rhombohedral Zn3BeS4 (R3m, rhombohedral)
functional: BSE on r2SCAN
linear dichroism in Be K-edge XAS: 8.25 Mb
redshift of the first beryllium K-edge peak from the conduction band onset by the Bethe-Salpeter equation: 0.7 eV

monoclinic Be2Sn2SbP3 (C2, monoclinic)
functional: BSE on r2SCAN
linear dichroism in Be K-edge XAS: 1.53 Mb
redshift of the first beryllium K-edge peak from the conduction band onset by the Bethe-Salpeter equation: -2.5 eV

Be2GeSiP4 (I-4)
functional: BSE on r2SCAN
linear dichroism in Be K-edge XAS: 0.80 Mb
redshift of the first beryllium K-edge peak from the conduction band onset by the Bethe-Salpeter equation: -2.5 eV